First-principles data

We ran r²SCAN on an In atom (neighbours O at 2.09, 2.12, 2.16, 2.23 and 2.24 Å; nearest metal Ga at 3.16 Å; 4.3 Å from the defect) at an O vacancy (charge +1; the missing O was bonded to 1 In and 2 Ga; nearest metals Ga at 1.8 Å, Ga at 2.1 Å, In at 2.3 Å, In at 3.1 Å and In at 3.5 Å) in amorphous indium gallium oxide with an atomic In:Ga ratio of 2:1 (remark: a learned potential made the glass; it may ionize in a larger cell; this form is never the stable one in HSE06) and found that its s-orbital spin population in the atom's PAW sphere is 0.004 electrons, its atomic p spin population (PAW sphere) is 0.000 electrons and its net spin of d character in the atom's projector augmented-wave sphere is 0.000 electrons.
We ran r2SCAN on HSE06 geometries on the V_P defect in InP (charge +2, spin 1/2, about C3v symmetry, nucleus: In with 3 P at 2.51 Å, 4.64 Å from the atom with the most spin) (remark: this charge is never the stable one) and found that its integrated spin magnetization in the atom's Voronoi volume is 0.134 electrons.
We ran DFT-LDA on wurtzite AlN with Li on 4.17% of the cation sites and P on 4.17% of the cation sites (stress-free, one quasi-random Al44Li2P2N48 cell, single domain) (remark: the same calculation in r2SCAN+rVV10 missed its lab check) and found that its piezoelectric charge coefficient (d33) is 6.4 pm/V, its piezoelectric charge coefficient (d31) is -2.7 pm/V, its piezoelectric charge coefficient (d15) is -3.2 pm/V and its thin-film piezoelectric coefficient d33,f along c, substrate-clamped is 4.78 pm/V.
We ran ωB97X-D3(BJ) on the TS of the ligand exchange MoCl4(g) + SiH2I2(g) → MoCl3I(g) + SiH2ClI(g) (on the S = 1 surface) and found that its length of the breaking Mo–Cl bond is 2.52 Å, its Mayer bond order of the scissile molybdenum–chlorine bond is 0.54, its length of the breaking Si–I bond is 2.69 Å, its Mayer bond order of the scissile silicon–iodine bond is 0.65, its length of the forming Mo–I bond is 2.62 Å and its MBO(Mo···I) for the bond being formed is 0.91.
When the reaction O-H* + MoO2Cl2 → O-MoOCl2(OH)* on TiN(111), with a full layer of O in the places of the next N, and H on one O in three (0.93 nm² cell) is calculated with rev-vdW-DF2//r2SCAN+rVV10 (remark: r2SCAN+rVV10 missed its lab check on barriers), the ΔETS (vs. separated reactants) is -0.91 eV.
We ran transition-state theory on rev-vdW-DF2//r2SCAN+rVV10 on WCl5 adsorbed on a full inhibitor layer of acetylacetone (enol) (bound by Hacac + OH* → C5H7O2* + H2O; 3.6 per nm²), less one molecule per cell, on amorphous Al2O3 with 7.2 OH per nm² (1.11 nm² cell) (remark: not checked against measurements; one patch of a glass that a learned potential made; the slab has a lower form; with estimated vibrations) and found that its Arrhenius activation energy Ea,des for desorption of the intact molecule, T = 400 °C is 0.77 eV, its log10 k_des (k_des in s⁻¹) for desorption of the intact molecule at 250 °C is 10.6 and its log10 k_des (k_des in s⁻¹) for desorption of the intact molecule at 400 °C is 12.3.
We ran ωB97M-V//ωB97X-D3(BJ) on the protonolysis reaction Al(CH3)3(g) + H2O2(g) → Al(CH3)2(OOH)(g) + CH4(g) and found that its enthalpy change of the reaction at 298 K is -156.8 kJ mol⁻¹, its ΔrG(100 °C, 1 bar) is -146.4 kJ mol⁻¹, its ΔrG(200 °C, 1 bar) is -144.0 kJ mol⁻¹, its ΔrG(300 °C, 1 bar) is -141.5 kJ mol⁻¹ and its ΔrG(400 °C, 1 bar) is -139.1 kJ mol⁻¹.
We ran r2SCAN+rVV10 on non-polar orthorhombic (Pbcn) HfO2 with Ti on 3.12% of the cation sites (stress-free, one quasi-random Hf31TiO64 cell) (remark: not checked against measurements) and found that its calculated band gap Eg (counting any defect levels) is 4.00 eV.
We ran PBEsol + dilute-defect thermodynamics on AuAl (P21/m) (Al-rich by 0.2 at.%, β = 92°) (remark: the same calculation in r2SCAN missed its lab check on diffusion in compounds) and found that its sum of effective vacancy formation and migration energies for Al vacancy diffusion along b at 300 °C is 2.13 eV and its Ea^eff (Au_i, b axis, 300 °C), formation + migration is 2.60 eV.
We ran PBEsol (partly with r2SCAN force constants) + T-matrix and Boltzmann transport on the H_i defect in c-BN (charge state q = 0, spin S = 1/2, defect density 1×10²⁰ cm⁻³) (remark: the same calculation in r2SCAN missed its lab check; leaves out scattering by the defect's spin or reorientation; from a small supercell, whose images affect the defect strongly) and found that its mean phonon-defect scattering rate τ⁻¹ at a frequency of 3 THz is 0.047 ns⁻¹, its mean phonon-defect scattering rate τ⁻¹ at a frequency of 4 THz is 0.16 ns⁻¹, its mean phonon-defect scattering rate τ⁻¹ at a frequency of 6 THz is 0.99 ns⁻¹, its mean phonon-defect scattering rate τ⁻¹ at a frequency of 8 THz is 4.2 ns⁻¹, its mean phonon-defect scattering rate τ⁻¹ at a frequency of 12 THz is 73 ns⁻¹ and its mean phonon-defect scattering rate τ⁻¹ at a frequency of 16 THz is 88 ns⁻¹.
When antipolar orthorhombic (Pbca) ZrO2 (clamped to the polar phase's (001) plane at -3% biaxial strain, in its own lowest orientation) is calculated with r2SCAN+rVV10, the mean Bader charge on Zr atoms is 2.69 e and the mean Bader charge on O atoms is -1.34 e.
When the reaction IrO(cod)* → Ir(cod)* + O* on Ir(211) (cod: 1,5-cyclooctadiene) is calculated with RPBE//rev-vdW-DF2 (remark: this method puts whole depositions too far uphill), the reaction energy with each species adsorbed separately is -0.94 eV.
When the gas-phase reaction AlMe2(acac) → AlMe2 + acac (acac: acetylacetonato) is calculated with a collision-limit estimate on PBE0-D3(BJ) (remark: not checked against measurements), the log10 of the upper limit to the high-pressure-limit rate constant (s⁻¹) at 200 °C is -40.6, the log10 of the upper limit to the high-pressure-limit rate constant (s⁻¹) at 300 °C is -29.9 and the log10 of the upper limit to the high-pressure-limit rate constant (s⁻¹) at 400 °C is -22.4.
When a hexagonal wurtzite Zn0.67Mg0.33O(0001) slab between the Ta-terminated (111) surfaces of two TaN electrodes shorted together (8 cation planes thick, ordered alloy with zigzag chains of the rarer cation, rock-salt TaN strained to fit the film, single domain, at the interface that the polarization points away from) is calculated with r2SCAN+rVV10 (remark: not checked against measurements; an interface reacted), the areal density of O(film)–Ta(electrode) contacts is 18.4 per nm², the minimum O(film)–Ta(electrode) interatomic distance d_min is 1.98 Å, the average length of interfacial contacts between O atoms of the film and Ta atoms of the electrode is 2.04 Å, the areal density of Zn(film)–Ta(electrode) contacts is 22.0 per nm², the minimum Zn(film)–Ta(electrode) interatomic distance d_min is 2.86 Å and the average length of interfacial contacts between Zn atoms of the film and Ta atoms of the electrode is 3.02 Å.
When a Zn atom (bonded to 5 O at 2.02 to 2.43 Å) in amorphous InGaZnO_x (In/Ga/Zn molar ratio 1/3/2) (no defects, quench #7) is calculated with LAK on r2SCAN geometries (remark: such values missed their lab check; a learned potential made the glass), the electric quadrupole interaction constant C_Q(⁶⁷Zn) is -16.1 MHz.
We ran transition-state theory on r2SCAN+rVV10 on the reaction Si-O + HCl → Si-Cl + H-O of one molecule with one Si-O bond in amorphous SiO2 (at one 1.62 Å bond picked as typical, with the attacked Si bonded to 4 O, and the leaving O to 2 Si at an angle of 140° to the bond) (remark: not checked against measurements; a learned potential made the glass; may be several orders of magnitude too high; the attacked bond doesn't fully break; no tunnelling or back reaction) and found that its decadic logarithm of the rate coefficient in s⁻¹ for a molecule in the site neighbouring the bond at 25 °C is -23.3 and its decadic logarithm of the rate in s⁻¹, normalised per bond, with the dissolved molecules in equilibrium with 1 bar of gas at 25 °C is -23.3.
When the gas-phase reaction TeH(vinyl) → Te + C2H4 is calculated with r2SCAN-D4//PBE0-D3(BJ) (remark: not checked against measurements; spin-orbit coupling is treated only roughly), the reaction enthalpy ΔHr at T = 298 K is 75.9 kJ mol⁻¹.
When the reactant complex of the gas-phase reaction HfCpCl3 + Si(OCH3)(OSiH3)3 → Hf(OSi(OSiH3)3)Cl3 + cyclo[CH(CH3)CHCHCHCH] (singlet; second reactant: a molecular model of a methoxy group; surface modeled: silica) is calculated with r2SCAN-D4//ωB97X-D3(BJ) (remark: not checked against measurements), the 298 K enthalpy referenced to the isolated reactants is -52.2 kJ mol⁻¹.
We ran HISS on an O vacancy with added 2 H near the interface of Al2O3 on Si(001) (0.2 Å into the amorphous Al2O3 from interface 1, the upper (001) face of Si against Al2O3) (remark: one site in one model; the passivant doesn't stay bonded at the defect; includes a wider rearrangement of the stack; its depth differs with its charge; the same calculation in HSE06 missed its lab check) and found that its +2/0 trap level above the silicon valence band edge is 0.37 eV.
When the gas-phase dissociative ionization e⁻ + nOctSH → CH2CH2CH2CH2CH2CH2SH⁺ (rearranged) + C2H5 + 2 e⁻ (parent molecule: 1-octanethiol) is calculated with B2GP-PLYP-D3(BJ)//ωB97X-D3(BJ) (remark: not checked against measurements), the thermochemical reaction threshold ΔE(0 K) is 8.98 eV.
When a C atom (bonded to O and Ru, and to 3 Mo of the surface; one of 3 alike) of intact adsorbed tricarbonyl(2,3-dimethylbutadiene)ruthenium on bare Mo(110) (coverage 0.89 per nm²) is calculated with r2SCAN ΔSCF on r2SCAN+rVV10 geometries (remark: not checked against measurements; at best metastable, as a reacted form is lower), the C 1s core-level shift (work function of the adsorbate-free surface added) with respect to C bound to O and Ru in gaseous Ru(dmbd)(CO)3 is -3.67 eV, the initial-state part of the C 1s shift (relative to C bonded to O and Ru in gaseous Ru(dmbd)(CO)3, after adding the adsorbate-free surface's work function) is -0.19 eV and the final-state (screening) part of the C 1s shift (relative to C bonded to O and Ru in gaseous Ru(dmbd)(CO)3, after adding the adsorbate-free surface's work function) is -3.48 eV.
We ran GGA-PBEsol on the Fe_i defect in C (Fd-3m) (ground-state configuration along the migration path) (remark: a rival form or path lies close; the same calculation in r2SCAN missed its lab check) and found that its P_min (q = 0), lowest principal value of the elastic dipole tensor Pij (P > 0 for expansion) is 19.3 eV, its intermediate principal elastic dipole component, charge 0 (sign convention: positive = expansive) is 37.7 eV and its highest principal component of the elastic dipole tensor, P_max (charge state 0, positive for expansion of the host) is 70.3 eV.
We ran TASK on an O vacancy near the interface in HfO2/SiO2/Si(110) (in a-HfO2, 0.9 Å from interface 2, the first SiO2–HfO2 interface, 3-fold Hf-coordinated site) (remark: one site in one model; shallow levels aren't counted; a lower structure may be missing) and found that its stable charge state q for EF = EV (Si) is 2 e and its defect charge state with the Fermi level at the Si conduction band edge is 0.00 e.
When single Al atom on free-standing graphene with a six-atom vacancy (one ring removed) whose 6 edge atoms are each terminated by one F (activated state for permeation through the membrane) is calculated with r2SCAN+rVV10, the magnitude of z relative to the sheet midplane is 1.49 Å, the electrons lost by Al according to Bader charge analysis is 1.55 e, the Hirshfeld spin population of Al, N↑ − N↓ is 0.58 Bohr magnetons, the total magnetization is 1 Bohr magnetons, the nearest-neighbour Al–F distance is 1.90 Å and the nearest-neighbour Al–C distance is 2.00 Å.